| formula | case | method | remark | Δμ_spin of the ferromagnetic slab (coated − uncoated) [μB per molecule] |
|---|---|---|---|---|
| adsorbate-free Co(0001) surface | ordered monolayer of the thiol C11H24S (R-SH → RS* + ½ H2, R = undecyl), grafting density 3.81 molecules/nm², 1 per simulation cell | optB88-vdW on rev-vdW-DF2 geometries | not checked against measurements; uncertain by about 0.2 μB | -0.5 |